DFT results

| Compound | Space group | Case | Method | Remark | Result |
|---|---|---|---|---|---|
| trigonal holmium oxysulfide | P-3m1 | - | r2SCAN | - | strongest Raman line percent of area 33 |
| tetragonal La$_{2}$MnPt$_{9}$ | P4/mmm | - | r2SCAN + spin-orbit coupling | - | orbital moments (spins along a, Mn) 0.029 μB; orbital moments (spins along b, Mn) 0.025 μB |
| bilayer with GeBi$_{2}$Te$_{4}$ on top of In2Se3-tet | - | - | r2SCAN+rVV10 with HSE06 band edges | - | electron barrier from the lower sheet into the upper -0.785 eV |
| ErIr3B2 | P6/mmm | holes | HSE06 | - | Seebeck coefficient at 900 K (doping 1e+18 per cm³) -14 μV/K; Seebeck coefficient at 900 K (doping 1e+19 per cm³) -14 μV/K; Seebeck coefficient at 900 K (doping 1e+20 per cm³) -13 μV/K; Seebeck coefficient at 900 K (doping 1e+21 per cm³) -13 μV/K |
| C4H12AuN | P4/nmm | - | r2SCAN+rVV10 | - | field gradient Vzz (Au) -0.23 ×10²¹ V/m²; field gradient's asymmetry (Au) 0.00 |
| monoclinic C$_{3}$H$_{5}$Cl$_{3}$MnN$_{2}$ | C2/c | - | r2SCAN+rVV10 | - | Curie Weiss temperature -14 K |
| orthorhombic Na$_{3}$LiP$_{2}$O$_{7}$ | C222$_{1}$ | calculated at 300 K | r2SCAN | - | tunnelling percent of conductivity 49 |
| rhombohedral LaMnPt$_{2}$ | R-3m | - | r2SCAN | - | field gradient Vzz (Pt) 16.3 ×10²¹ V/m²; field gradient's asymmetry (Pt) 0.01 |
| orthorhombic MnInGaO$_{4}$ | Imma | - | r2SCAN+U | - | rms displacement at 298 K (Ga, a) 0.064 Å; rms displacement at 298 K (Ga, b) 0.064 Å; rms displacement at 298 K (Ga, c) 0.064 Å; rms displacement at 298 K (O, a) 0.076 Å; rms displacement at 298 K (O, b) 0.073 Å; rms displacement at 298 K (O, c) 0.075 Å |
| hexagonal BaZnSn | P6$_{3}$/mmc | electron carriers | r2SCAN + spin-orbit coupling | The undoped crystal's own electrons and holes change the coefficient by 10 μV/K or more up to 10²¹ per cm³ at 300 K, up to 10²¹ at 600 K and up to 10²¹ at 900 K, and the second set's often at heavier doping and lower temperature too. Those values hang on the overlap, and on giving electrons and holes the same relaxation time. r2SCAN can close a real gap | Seebeck coefficient at 300 K (doping 1e+18 per cm³) -6 μV/K; Seebeck coefficient at 300 K (doping 1e+19 per cm³) -6 μV/K |
| monoclinic Ni$_{3}$Pt$_{2}$Cu$_{2}$ | C2/m | - | r2SCAN | - | field gradient Vzz (Pt) -2.90 ×10²¹ V/m²; field gradient's asymmetry (Pt) 0.57 |
| rutile (titanium dioxide) | - | point defect H$_{\mathrm{O}}$ | DD-RSH-CAM | further charges may be stable | classical barrier to nonradiative capture (hole capture at charge 0) 1.10 eV |
| Rb2AuSbBr6 | P1 | 197Au Mössbauer spectrum | r2SCAN+rVV10 | - | quadrupole splitting (Au) -3.80 mm/s; field gradient Vzz (Au) -35.5 ×10²¹ V/m²; field gradient's asymmetry (Au) 0.25 |
| film of Tl (0001) on Sr-ended SrHfO$_{3}$ (010) (orthorhombic perovskite type) | - | - | r2SCAN+rVV10 | - | spacing 2.95 Å |
| Co4Ni2Ir3 | C2/m | - | r2SCAN + spin-orbit coupling | - | magnetic anisotropy constant 2.14 MJ/m³; magnetic anisotropy energy 0.24 meV per magnetic atom; magnetic anisotropy field 4.8 T; magnetic hardness parameter 1.47; bound on the energy product 249 kJ/m³ |
| orthorhombic Sr$_{3}$Pd$_{2}$Ga$_{9}$ | Immm | - | r2SCAN | - | bulk modulus 51 GPa |
| monoclinic Ti$_{2}$PtCu | P2$_{1}$/m | - | r2SCAN | - | field gradient Vzz (Pt) 13.0 ×10²¹ V/m²; field gradient's asymmetry (Pt) 0.09 |
| cubic CsNpSe$_{3}$ | Pm-3m | - | r2SCAN+rVV10 | - | formation energy with spin-orbit coupling -1.417 eV/atom |
| tetragonal IrAgZn$_{2}$ | P4/mmm | - | r2SCAN | - | field gradient Vzz (Ir) 17.9 ×10²¹ V/m²; field gradient's asymmetry (Ir) 0.00; quadrupole coupling size (Ir) 353 MHz; highest NQR line (Ir) 177 MHz |
| cubic Mg$_{3}$Ir$_{2}$Al | Fd-3m | - | r2SCAN | - | field gradient Vzz (Ir) -13.8 ×10²¹ V/m²; field gradient's asymmetry (Ir) 0.00 |
| Ba4Ga2O | P21/m | - | r2SCAN+rVV10 | - | net moment 0.03 μB/atom |
| rhombohedral Sc$_{4}$Au$_{3}$Ge | R-3m | - | r2SCAN | - | universal anisotropy index 1.3 |
| monoclinic AuGeAs | C2 | - | r2SCAN | - | field gradient Vzz (Au) 43.1 ×10²¹ V/m²; field gradient's asymmetry (Au) 0.13; quadrupole coupling size (Au) 570 MHz; highest NQR line (Au) 286 MHz; field gradient's asymmetry (Ge) 0.10 |
| a-SnO$_{2}$ | - | point defect Ni$_{\mathrm{Sn}}$, mean across sites | HSE06 | this method missed its lab check; a learned potential made the glass | vertical level above valence band (charge -2 to -1) 0.75 eV; vertical level below conduction band (charge -2 to -1) 1.54 eV |